Within HSE, a neutral Ni vacancy (VNi) in MoNi3 (P63/mmc) (supercell of 24 atoms, under nickel-rich conditions) (remark: doubtful: it includes the strain energy of another functional's geometry) is found to have a defect formation energy of 1.70 eV.

Within HSE, the (11-20) WMoCrC3 surface (P3m1) (film thickness 8.5 Å) is found to have a calculated band gap of 0.00 eV.